First-principles data

## InGaAsSb (100) [Pmm2, no. 25], thickness t = 19.7 Å
HSEsol results
electron affinity: 4.27 eV